initially adsorbate-free hexagonal La₂O₃(0001) bearing 0.8 adsorbed HF per nm², reaction HF(g) → HF(surface, split or whole), simulation cell with a 1.20 nm² cross-section parallel to the surface by r²SCAN+rVV10 (remark: not checked against measurements; a rebuilt layer, which a real surface needn't reach) => coverage-averaged reaction energy, 0 → this coverage -1.70 eV
As₂Se₃ with an amorphous structure, reaction Se-Se + H2O → Se-OH + H-Se of one molecule with one Se-Se bond, at one 2.46 Å bond picked for a low transition state, with the attacked Se bonded to 1 As and 1 Se, and the leaving Se to 1 As and 1 Se at an angle of 80° to the bond by rev-vdW-DF2 on r²SCAN+rVV10 geometries (remark: barely checked against measurements; a learned potential made the glass; probably about 0.2 eV too low, to judge by coupled cluster on molecules) => transition-state energy relative to the gas-phase molecule and pristine glass 1.08 eV, ΔE‡ relative to the molecule's lowest minimum beside the bond 1.33 eV
w-AlN, Zr-Si pair (ZrAl–SiAl), charge 0, spin 1, about C1 symmetry, nucleus: N with 1 Si at 1.71 Å, 2 Al at 1.86 to 1.92 Å and 1 Zr at 2.18 Å, 2.18 Å from the atom with the most spin by r²SCAN on HSE06 geometries (remark: the sign means little, as η is near 1) => e²Qq/h (¹⁴N) -1.08 MHz
m-HfO₂, N-N pair (NO–NO), first O site 3-coordinate by Hf, mean 2.08 Å, second O site 3-coordinate by Hf, mean 2.08 Å, spin-only moments 1 μB (charge +1) and 0 μB (charge 0) by HISS (remark: it has rearranged away from the named sites; one charge is never the lowest (negative U); such values missed their lab check) => reorganisation energy λ for q = +1, starting at the q = 0 equilibrium geometry 1.65 eV, Huang-Rhys parameter for charge state +1, from the relaxed geometry of charge state 0 64, ħω_eff, charge state q = +1, along the +1/0 configuration coordinate 23 meV, reorganisation energy λ for q = 0, starting at the q = +1 equilibrium geometry 1.24 eV, Huang-Rhys parameter for charge state 0, from the relaxed geometry of charge state +1 44, ħω_eff, charge state q = 0, along the +1/0 configuration coordinate 24 meV
GaN(101̄0) passivated by one OH on each outermost Ga and one H on each outermost N, with 1.0 HF per nm² adsorbed, removal of one surface atom as NH3(g), simulation cell with a 0.99 nm² cross-section parallel to the surface by RPBE//r²SCAN+rVV10 (remark: not checked against measurements; a rebuilt layer, which a real surface needn't reach; an upper bound) => lowest-energy removal cost among the sites examined, any ligands taken off the surface 0.15 eV
Si₂W (I4/mmm), Si_W-V_W pair by r²SCAN + transition-state theory with r²SCAN vibrations (remark: this method missed its lab check on diffusion in compounds; a lower path may exist) => log10 of the defect diffusivity in the basal plane in cm²/s at 300 °C -43.1
the reaction N2O* → NO* + N* on Mo(110) precovered with 2.3 (Cp) per nm², 1.75 nm² cell by rev-vdW-DF2 (remark: this method missed its lab check on clean surfaces' barriers; an adsorbed state may be short-lived; it may split as it lands) => activation energy from the adsorbed reactant 0.45 eV
silicon vacancy near the interface between SiO₂ and Si₀.₇₅Ge₀.₂₅(110) strained to the Si lattice, 0.8 Å deep in Si₀.₇₅Ge₀.₂₅ from interface 2, site coordinated by 1 O and 3 Si by DFT (r2SCAN) (remark: one site in one model; one charge is only metastable; includes a wider rearrangement of the stack; its rebonding leaves an atom further out short of a bond; not converged with the cell's size; the same calculation in HSE06 missed its lab check) => thermodynamic charge transition level ε(+1/0) referenced to the Si₀.₇₅Ge₀.₂₅ valence band maximum -1.08 eV
Zn_4/ML-MoTe₂ (ML = monolayer), lowest-energy structure lying parallel to the surface by r²SCAN+rVV10 => closest Zn···Zn contact within the cluster 2.57 Å, nearest-neighbour distance to surface Te 3.09 Å, cluster charge by Bader (QTAIM) partitioning 0.23 e, μ_spin(cluster), Hirshfeld 0.0 μB, cluster/support interaction energy with the isolated cluster kept at its adsorbed geometry (positive for attraction) 1.40 eV
the reaction SiHCl3* → SiHCl2* + Cl* on Si-terminated tetragonal MoSi2(112) precovered with 5.6 I per nm², 1.24 nm² cell by harmonic transition-state theory on r²SCAN+rVV10//rev-vdW-DF2 (remark: the same calculation in rev-vdW-DF2 missed its lab check on clean surfaces' barriers; the barrier may be too high, as the path starts above the reactants' lowest state; the surface itself rearranges; the layer rearranges into a higher form than its reference, and a lower one may exist; the search may have missed a lower arrangement of the layer) => log10 of the reactive sticking coefficient at 300 °C, neglecting site blocking by the layer -18.0
BP (F-43m), Sn on B's site at the coherent twin boundary on (111), a rotation twin, charge +1, relative to its site in the bulk on the polar fault's lower-energy side by HSE06 on r²SCAN geometries (VASP) (remark: not checked against measurements; uncertain by about 0.005 eV from the potential step across the fault) => site energy at 1.0 Å from the fault center toward the anion face (hexagonal stacking) -0.140 eV, E_seg (cubic stacking, 1.6 Å from the fault midplane toward the cation face) -0.053 eV
GaP (F-43m) with Sn on 3.12% of the Ga sites (7.7×10²⁰ cm⁻³), periodic array of neutral dopants, at the undoped r2SCAN lattice, no spin-orbit coupling by LAK on r²SCAN geometries (remark: the same calculation in HSE06 missed its lab check; the sampled k-points may miss some valleys) => electron effective mass from the plasma frequency (undoped host in jellium, same n) 0.443 m0, intraband plasma frequency of the pure host at equal electron doping with a homogeneous neutralizing background 1.55 eV
amorphous InGaZnO_x (In/Ga/Zn molar ratio 1/1/2), O atom (bonded to 3 In and 1 Zn; 2.97 Å from the defect) at an O vacancy with one H 4.3 Å away (charge -1; as H on metal; the missing O was bonded to 2 In and 2 Zn; the metals nearest to the vacant site are In at 1.7 Å, Zn at 1.9 Å, Zn at 2.0 Å, Zn at 2.6 Å and Zn at 3.3 Å) by HSE06 on r²SCAN geometries (remark: such values missed their lab check; a learned potential made the glass; it may ionize in a larger cell; metals trap two of the electrons, and in HSE06 such forms are almost never as stable as charge +1; includes a lasting rearrangement of the glass) => C_Q(¹⁷O) -2.20 MHz
freestanding (0001)-oriented film of wurtzite AlN (P63mc, 7 cation layers thick), 2×2 lateral cell, 3 adsorbed OH⁻ on the positive polar face and 3 H⁺ on the negative one, 1 Lu on Al sites per 33 Å² in the first cation layer of the negative face by r²SCAN on r²SCAN+rVV10 geometries (remark: not checked against measurements; sensitive to the arrangement of H) => doping-induced shift of the vacuum level at the positive polar face relative to that at the negative polar face -0.32 eV
indium zinc oxide (amorphous, 5 In per 1 Zn), O atom (bonded to 4 In; 3.12 Å from the defect) at an O vacancy (charge 0; the missing O was bonded to 3 In and 1 Zn; nearest metals In at 2.0 Å, In at 2.2 Å, In at 2.5 Å, Zn at 3.3 Å and In at 3.5 Å) by HSE06 on r²SCAN geometries (remark: such values missed their lab check; a learned potential made the glass; it may ionize in a larger cell) => C_Q(¹⁷O) -1.26 MHz
one H sitting in an O vacancy of amorphous In-Hf oxide having In:Hf = 5:1 by DD-PBE0 (remark: a learned potential made the glass; not checked against measurements; leaves out sites that trap nothing; some of its traps are shallow in r2SCAN, and may ionise in a larger cell) => site-to-site variation (standard deviation) of the +1/-1 defect level 0.24 eV, spread (1σ) of the +1/-1 defect transition level over sites, once any downhill hop has occurred in each charge state 0.38 eV
HfO₄Zr (Pc), vacancy-Sr pair (VO–SrHf), chemically ordered alloy, most stable configuration at every charge state by DFT (r2SCAN) (remark: not checked against measurements) => lowest principal value of the elastic dipole tensor for q = -2, E_F = E_VBM (positive = expansive) 9.8 eV, middle eigenvalue of the elastic dipole tensor, charge state -2, E_F at the valence band maximum (positive for lattice expansion) 16.0 eV, largest elastic dipole eigenvalue at charge -2, Fermi energy at the valence-band maximum (positive if the lattice expands) 20.0 eV
Pca2₁ ZrO₂ with 6.25% Sn on the cation sites, (001) epitaxial film, +2% biaxial strain, alloy modeled by one Zr₃₀Sn₂O₆₄ SQS by DFT-PBEsol (remark: not checked against measurements) => unit-cell edge length a 5.368 Å, unit-cell edge b 5.149 Å, lattice parameter c 5.021 Å
amorphous In-Ga oxide (In:Ga = 1:1), Ga atom (bonded to 4 O at 1.82 to 1.89 Å), defect-free, quenched sample 7 by HSE06 on r²SCAN geometries (remark: such values missed their lab check; a learned potential made the glass) => ⁷¹Ga quadrupole coupling C_Q (eQV_zz/h) 13.2 MHz
Be-substituted ZnO in the layered hexagonal phase, kept flat, with Be at 8.33% cation-site occupancy, film constrained in plane to the (0001) net of the wurtzite phase, equibiaxial strain -3%, alloy modeled by one Zn₄₄Be₄O₄₈ SQS by DFT (r2SCAN) (remark: the same calculation in HSE06 missed its lab check) => theoretical bandgap (counting any defect levels) 1.43 eV
third transition state in the aqueous cleavage of the Si-O bond of Si((CH2)3NH2)(OH)2-OSiH3 (a cluster model of a low-k film or a silane's monolayer) by acid hydrolysis with H3O⁺, 3 further explicit waters, etchant at 1 mol/L, associative path; at this point: Si-O breaks and H transfer by B3LYP-D4/C-PCM => Si–O distance to the leaving group 1.892 Å, modulus of the imaginary frequency ω_i 402 cm^-1
H interstitial close to the Si(001)/Al₂O₃ interface, 0.8 Å into the Si from interface 1, the upper (001) face of Si against Al2O3, bonded to 1 O at charge +1, bonded to 1 Si at charge -1 by hybrid DFT (HSE06) (remark: one site in one model; one charge is only metastable; its depth differs with its charge; this method missed its lab check) => E(+1/0) − E_V, with E_V of Si 1.77 eV, energy from the +1/0 defect level up to the conduction band minimum of silicon -0.64 eV, +1/0 CTL referenced to the VBM of amorphous Al₂O₃ 3.95 eV, thermodynamic transition level (+1/0), energy below the conduction band minimum of amorphous Al₂O₃ 1.48 eV
clean (110) facet of RuAl, ordered monolayer of the thiol C12H23F3S (R-SH → RS* + ½ H2, R = 12,12,12-trifluorododecyl), Γ = 3.19 molecules nm⁻², 2/cell by optB88-vdW on rev-vdW-DF2 geometries (remark: this kind of calculation missed its lab check; r2SCAN+rVV10's magnetism here may be an artefact; such changes were mostly too negative; noisy by about 0.05 eV) => work function change upon coating -0.05 eV
AlGaSb₂ (P4̄m2), Ta-for-Al substitution (TaAl), ordered alloy, elemental reference states for all atomic chemical potentials by rev-vdW-DF2 with HSE06 band edges (remark: not checked against measurements) => defect formation energy E^f for a mid-gap Fermi level 3.17 eV, equilibrium charge state for a mid-gap Fermi level 0.00 e